DFT results

## AsSbSe<sub>3</sub> in P2<sub>1</sub>/c, monoclinic
HSE results
calculated energy band gap: 1.80 eV